Calculations on hexafluorobutadiene adsorbed on Mo(110), with half a layer of O in threefold hollows (2×1) (coverage 0.89 × 10¹⁴ cm⁻², molecular state) with rev-vdW-DF2 (remark: a bond of the surface opens) yield a shortest interfacial C-Mo bond, adsorbate C to substrate Mo of 2.24 Å.